Calculated properties

Calculations on an O atom (bonded to 3 Ga at 1.87 to 1.98 Å) in amorphous gallium-zinc oxide (5:1 Ga:Zn) (defect-free, quenched sample 6) with r²SCAN with semicore states (remark: such values missed their lab check; a learned potential made the glass) yield a ¹⁷O NMR quadrupolar coupling parameter C_Q of 4.40 MHz.
Calculations on an O atom (bonded to 2 Ga and 1 Zn; 3.55 Å from the defect) at interstitial H (charge -1; as a hydroxyl; nearest metals Zn at 2.3 Å, Ga at 2.4 Å, Ga at 2.5 Å, Ga at 2.7 Å and Ga at 2.8 Å) in amorphous gallium-zinc oxide (2:1 Ga:Zn) with HSE06 on r²SCAN geometries (remark: such values missed their lab check; a learned potential made the glass; metals trap two of the electrons; includes a lasting rearrangement of the glass) yield a ¹⁷O NMR quadrupolar coupling parameter C_Q of 3.89 MHz.
Calculations on an O atom (bonded to 4 In at 2.10 to 2.32 Å) in a-InGaZnO (In:Ga:Zn = 3:2:1) (defect-free, quenched sample 6) with r²SCAN with semicore states (remark: such values missed their lab check; a learned potential made the glass) yield a ¹⁷O NMR quadrupolar coupling parameter C_Q of 1.36 MHz.
With LAK on r²SCAN geometries, we obtain for an O atom (bonded to 1 Ga and 2 Zn; 3.42 Å from the defect) at interstitial H (charge -1; as a hydroxyl; nearest metals Zn at 2.5 Å, Zn at 2.5 Å, Ga at 2.6 Å, Ga at 2.6 Å and Ga at 2.9 Å) in a-InGaZnO (In:Ga:Zn = 1:2:1) (remark: such values missed their lab check; a learned potential made the glass; metals trap two of the electrons, and in HSE06 such forms are almost never as stable as charge +1; includes a lasting rearrangement of the glass) a ¹⁷O NMR quadrupolar coupling parameter C_Q of 4.39 MHz.
With LAK on r²SCAN geometries, we obtain for an O atom (bonded to 4 In; 3.11 Å from the defect) at an O vacancy (charge 0; the missing O was bonded to 4 In; nearest metals In at 1.8 Å, In at 2.1 Å, In at 2.2 Å, In at 2.8 Å and In at 3.5 Å) in a-InGaZnO (In:Ga:Zn = 4:1:1) (remark: such values missed their lab check; a learned potential made the glass; includes a lasting rearrangement of the glass) a ¹⁷O NMR quadrupolar coupling parameter C_Q of -1.16 MHz.
With HSE06 on r²SCAN geometries, we obtain for an O atom (bonded to 2 In and 2 Ga; 3.82 Å from the defect) at an O vacancy holding one H (charge -1; as H on metal; the missing O was bonded to 3 In and 1 Ga; nearest metals Ga at 1.8 Å, In at 2.2 Å, In at 2.4 Å, In at 2.7 Å and Ga at 2.8 Å) in amorphous indium-gallium oxide (1:2 In:Ga) (remark: such values missed their lab check; a learned potential made the glass; metals trap two of the electrons, and in HSE06 such forms are almost never as stable as charge +1; includes a lasting rearrangement of the glass) a ¹⁷O NMR quadrupolar coupling parameter C_Q of -3.17 MHz.
With HSE06 on r²SCAN geometries, we obtain for an O atom (bonded to 2 Ga and 1 Zn; to 2 Ga and 2 Zn without the defect; 3.77 Å from the defect) at interstitial H (charge -1; as H on metal; nearest metals Zn at 1.8 Å, In at 1.9 Å, Ga at 2.9 Å, Zn at 2.9 Å and In at 3.1 Å) in amorphous In-Ga-Zn oxide (In:Ga:Zn = 1:4:1) (remark: such values missed their lab check; a learned potential made the glass; usually not the lowest form at this charge) a ¹⁷O NMR quadrupolar coupling parameter C_Q of 5.23 MHz.
Calculations on an O atom (of a hydroxyl; neighbours Zn at 1.98 Å (which has 4 O), Zn at 1.98 Å (4 O), Zn at 2.15 Å (5 O); H at 0.972 Å; 0.97 Å from the defect) at interstitial H (charge -1; as a hydroxyl; nearest metals Zn at 2.4 Å, Zn at 2.5 Å, Zn at 2.5 Å, Zn at 2.8 Å and Zn at 3.1 Å) in amorphous gallium-zinc oxide (1:5 Ga:Zn) with LAK on r²SCAN geometries (remark: such values missed their lab check; a learned potential made the glass; it may ionize in a larger cell; metals trap two of the electrons, and in HSE06 such forms are almost never as stable as charge +1) yield a ¹⁷O NMR quadrupolar coupling parameter C_Q of -6.49 MHz and a quadrupole asymmetry parameter η of 0.25.
Calculations on an O atom (bonded to 1 Ga and 2 Zn; 3.59 Å from the defect) at an O vacancy holding two H (charge +2; as one H on metal and a hydroxyl; the missing O was bonded to 3 In and 1 Zn; nearest metals In at 2.2 Å, In at 2.4 Å, Zn at 2.5 Å, In at 3.1 Å and In at 3.2 Å) in amorphous In-Ga-Zn oxide (In:Ga:Zn = 1:3:6) with HSE06 on r²SCAN geometries (remark: such values missed their lab check; a learned potential made the glass) yield a ¹⁷O NMR quadrupolar coupling parameter C_Q of 5.66 MHz.
With LAK on r²SCAN geometries, we obtain for an O atom (of a hydroxyl; neighbours In at 2.17 Å (which has 5 O), In at 2.33 Å (6 O), In at 2.34 Å (5 O); H at 0.970 Å; 0.97 Å from the defect) at interstitial H (charge +1; as a hydroxyl; nearest metals In at 2.5 Å, In at 2.5 Å, In at 2.6 Å, In at 2.7 Å and In at 3.5 Å) in amorphous indium-zinc oxide (1:2 In:Zn) (remark: such values missed their lab check; a learned potential made the glass; includes a lasting rearrangement of the glass) a ¹⁷O NMR quadrupolar coupling parameter C_Q of -5.63 MHz and a quadrupole asymmetry parameter η of 0.22.
Calculations on an O atom (neighbours Ga at 1.93 Å (which has 4 O), In at 2.11 Å (5 O), In at 2.23 Å (5 O), In at 2.31 Å (6 O); 2.26 Å from the defect) at an O vacancy holding one H (charge +1; as H on metal; the missing O was bonded to 4 In; nearest metals In at 2.1 Å, In at 2.1 Å, In at 2.4 Å, In at 2.5 Å and Ga at 3.4 Å) in amorphous indium-gallium oxide (2:1 In:Ga) with r²SCAN (remark: such values missed their lab check; a learned potential made the glass) yield a ¹⁷O NMR quadrupolar coupling parameter C_Q of 2.73 MHz and a quadrupole asymmetry parameter η of 0.51.
With r²SCAN, we obtain for an O atom (bonded to 4 In; 2.94 Å from the defect) at an O vacancy holding one H (charge +1; as H on metal; the missing O was bonded to 4 In; nearest metals In at 2.0 Å, In at 2.3 Å, In at 2.5 Å, In at 2.9 Å and Zn at 3.4 Å) in amorphous indium-zinc oxide (5:1 In:Zn) (remark: such values missed their lab check; a learned potential made the glass) a ¹⁷O NMR quadrupolar coupling parameter C_Q of 2.26 MHz and a quadrupole asymmetry parameter η of 0.51.
Calculations on an O atom (bonded to 1 In and 3 Zn at 1.96 to 2.19 Å) in amorphous In-Ga-Zn oxide (In:Ga:Zn = 2:1:3) (defect-free, quenched sample 5) with LAK on r²SCAN geometries (remark: such values missed their lab check; a learned potential made the glass) yield a ¹⁷O NMR quadrupolar coupling parameter C_Q of -2.30 MHz.
Calculations on an O atom (bonded to 1 Ga and 2 Zn; 3.41 Å from the defect) at interstitial H (charge +1; as a hydroxyl; nearest metals Zn at 2.4 Å, Zn at 2.4 Å, Zn at 2.7 Å, In at 2.8 Å and Ga at 2.9 Å) in amorphous InGaZnO4 of low density (5.24 g/cm³) with LAK on r²SCAN geometries (remark: such values missed their lab check; a learned potential made the glass; includes a lasting rearrangement of the glass; the sign means little, as η is near 1) yield a ¹⁷O NMR quadrupolar coupling parameter C_Q of -3.72 MHz.
Calculations on an O atom (bonded to 1 In and 2 Ga; 2.79 Å from the defect) at interstitial H (charge -1; as H on metal; nearest metals Ga at 1.6 Å, In at 2.4 Å, In at 3.1 Å, In at 3.3 Å and Ga at 3.6 Å) in amorphous indium-gallium oxide (3:1 In:Ga) with HSE06 on r²SCAN geometries (remark: such values missed their lab check; a learned potential made the glass; usually not the lowest form at this charge; includes a lasting rearrangement of the glass; the sign means little, as η is near 1) yield a ¹⁷O NMR quadrupolar coupling parameter C_Q of -5.04 MHz.
With LAK on r²SCAN geometries, we obtain for an O atom (bonded to 2 Ga and 1 Zn; 3.69 Å from the defect) at interstitial H (charge -1; as H on metal; nearest metals Zn at 1.6 Å, Ga at 1.8 Å, Zn at 2.4 Å, Ga at 3.0 Å and Zn at 3.1 Å) in amorphous gallium-zinc oxide (1:1 Ga:Zn) (remark: such values missed their lab check; a learned potential made the glass; usually not the lowest form at this charge; the sign means little, as η is near 1) a ¹⁷O NMR quadrupolar coupling parameter C_Q of 3.64 MHz.